DFT results

At the HSE06 level, a C vacancy near the interface of SiO2 on the polar faces of 4H-SiC (3.1 Å into the 4H-SiC from interface 2, the C face, (000-1), of 4H-SiC against SiO2, at a site bonded to 4 Si) (remark: one site in one model; the carrier is trapped on other atoms nearby; this method missed its lab check) shows a thermodynamic transition level ε(+1/0) relative to the 4H-SiC valence band maximum of 1.54 eV, a +1/0 transition level below the CBM of 4H-SiC of 1.60 eV, a thermodynamic charge-state transition energy (+1/0) measured from the valence band top of amorphous SiO2 of 3.93 eV, an E_c − E(+1/0), amorphous SiO2 of 3.54 eV, a thermodynamic transition level ε(0/-1) relative to the 4H-SiC valence band maximum of 2.56 eV and a 0/-1 transition level below the CBM of 4H-SiC of 0.58 eV.